Q: What does TASK give for a regular silicon-silicon bond near the interface of SiO2 with (001) silicon (structural model 2) (1.9 Å into the Si from interface 1, at a site bonded to 2 O + 2 Si) (remark: one site in one model; the same calculation in HSE06 missed its lab check)?
A: The effective correlation energy U_eff at charge state +1 is -1.42 eV.